Simulation summary

## an extra S atom in amorphous Ru50Ta50, in one cell, at the most stable site, with nearby atoms Ru 2.33, Ru 2.39, Ta 2.44, Ta 2.46, Ta 2.48, Ru 2.50, Ta 2.76, Ru 2.82 Å away
DFT (r2SCAN) results
remark: a learned potential made the glass
frequency of the lowest of three localized S vibrations with the host held fixed: 261 1/cm
second-highest of the three vibrational frequencies of S in the frozen host: 308 1/cm
highest of the three normal-mode frequencies of sulfur in a rigid host: 382 1/cm